First-principles data

Within MACE-MPA-0 (machine-learned potential), ScAu2FeO4 in P-3m1 (remark: not the ground state) is found to have a C44 of 23.30 GPa, a Hill-averaged Poisson ratio of 0.356, a speed of sound (longitudinal, polycrystalline) of 4.665 km/s, an aggregate shear-wave velocity VS of 2.208 km/s and a ΘD (elastic) of 309.6 K.